DFT results

compound; symmetry; functional; magnetic moment per atom [μB per atom]
Th2PI2; No. 164; vdW-DF3-opt2; 0.0